First-principles data

1. SrAgVO4 in P2_1/m: r2SCANh calculated maximum gap around the Fermi energy 3.608 eV, calculated energy of the lowest unoccupied state relative to the highest occupied state 3.608 eV
2. Co5NiPt2 in Amm2: DFT-PBEsol D(E) averaged from about 0.4 eV below to about 0.4 eV above EF 1.132 states/eV per atom, spin polarization near the Fermi level -57.59 %, maximum local spin moment 1.729 μ_B, formation energy referenced to the Cmmm phases of Co5Pt3 and Co5Ni3 4.908 meV/atom
3. SnSiBi2Te6 in P31m: DFT (LDA) (remark: doubtful: the gap is so narrow that the bands may be inverted) me* 0.08 m_e
4. LaY4Al5(110) in P4/mmm, 10.2 Å film: rev-vdW-DF2 (remark: doubtful: it includes the strain energy of another functional's geometry) surface energy per unit area 1.22 J/m²
5. Ti2MoRh9 in P4/mmm, neutral rhodium vacancy defect (site 3 of 4), 48-atom cell, from the pure elements: DFT-PBEsol ΔEf 2.95 eV
6. ordered Cd0.2Hg0.8Se0.6Te0.4 in Cm: DFT-r2SCAN length of lattice vector a 14.89 angstrom, length of lattice vector b 4.500 angstrom, unit-cell edge length c 10.97 angstrom
7. Zr6RhAl2 in P-62m, mercury substituting for aluminum, 1 in 6: r2SCAN+SOC D(E) averaged from about 0.4 eV below to about 0.4 eV above EF 1.008 states/eV per atom
8. NbVRu2(110) in P4/mmm, 8.2 Å film: HISS work function φ 4.73 eV
9. ordered Sn0.25Ge0.75(001) in Cmcm, 6.3 Å film, hydrogen-capped: vdW-DF3-opt1 (remark: doubtful: it includes the strain energy of another functional's geometry) surface energy γ relative to the bulk crystal and gas-phase H2 0.437 J/m²
10. YPt2Si(100) in Pnma, 7.3 Å film: BLYP (remark: doubtful: it includes the strain energy of another functional's geometry) surface energy per unit area 1.33 J/m²
11. ordered Mg0.25Zn0.75Te in Amm2, copper substituting for zinc (site 2 of 2), 1 in 12: DFT-PBEsol energy of substitution 1.22 eV
12. MoGeO4 in I4_1md, neutral germanium antisite on the molybdenum site, 24-atom cell: DFT-r2SCAN avg. 1NN radial relaxation around the defect (+ outward, − inward) -0.072 angstrom, max. displacement of host atoms 0.089 angstrom
13. Hf2Ta3Si4(100) in P2_1/c, 12.8 Å film: r2SCAN+SOC (remark: doubtful: the average over energy may be far from the value at the Fermi level itself, and can even change the other way) D(E) averaged from about 0.2 eV below to about 0.2 eV above EF 0.358 states/eV per atom
14. Pd3Pt5Si2Ge6 in Pm, neutral platinum vacancy defect (next to 4 Ge, 2 Pd, 2 Pt and 2 Si), 32-atom cell, from the pure elements: PET-OMat-S (machine-learned potential) ΔEf 1.36 eV
15. Sc3IrO6 in R-3, neutral iridium vacancy defect (site 2 of 2), 40-atom cell: DFT-r2SCAN (remark: doubtful: the run may have ended in a false, metastable or unconverged electronic or spin state) maximum local spin moment 0.566 μ_B
16. Y4RhNi(110) in C2/c, 12.4 Å film: DFT-r2SCAN D(E) averaged from about 0.2 eV below to about 0.2 eV above EF 0.986 states/eV per atom